Simulation summary

At the DFT (LDA) level, Hf2SnS6 (P-3m1) (at 0.5 GPa) shows a volume of 20.8 Å³ per atom.
At the SevenNet-l3i5 (machine-learned potential) level, Rb2TeBrCl5 (Cm) shows a volume of 34.1 Å³ per atom.
According to SOGGA, Al1 N3 P1 Sb3 (P3m1) (remark: doubtful: it relaxed to a cell whose proportions differ from the given one's by over 8%) has a volume of 17.8 Å³ per atom.
At the DFT (r2SCAN) level, HfZrIn (P63/mmc) shows a volume of 21.9 Å³ per atom.
According to DFT (PBEsol), Ag2 Cd1 Ge1 Se2 Te2 (C2) has a volume of 28.3 Å³ per atom.
According to hybrid DFT (HSE06), Hg1 Mg1 S2 (P3m1) (uniaxial strain ∥ [1-100]: +1.5%) has a volume of 24.4 Å³ per atom.
According to DFT (LDA), Al1 As3 In3 N1 (Cm) has a volume of 22.6 Å³ per atom.
According to DFT (r2SCAN), Co2 In3 (P-3m1) has a volume of 17.8 Å³ per atom.